DFT results

## Pd4Ni3Sn2 in C2/m
PBEsol results
mean distance from the Ni site to its 12 nearest neighbours: 2.711 Å